Calculated properties

DFT-r2SCAN predicts that BaF12Nb2 in P1 has an electron effective mass for density of states calculations of 24 m₀, a N_c at room temperature of 2.9e+21 cm^-3, a CB1–CB2 separation of 0.05 eV, an effective mass of a hole (m*_h) of 25 m₀, a valence band DOS mass of 20 m₀ and a hole effective density of states (Nv) at room temperature of 2.2e+21 cm^-3.

DFT-r2SCAN predicts that Cu3O6Sc in Cmmm has an elastic shear modulus of 80.1 GPa, an E-modulus of 211 GPa, a Poisson's ratio (μ) of 0.32, a ρ_calc of 5.43 g/cm³, a bulk modulus of 192 GPa and an elastic anisotropy index Aᵁ of 0.68.

DFT-r2SCAN gives CoIrLa6 in R-3 an atomisation energy per atom including spin-orbit effects of 4.49 eV/atom.

DFT-r2SCAN predicts that Ba2LaAsO6 in Fm-3m has a frequency of the uppermost O NQR line of 1.57 MHz.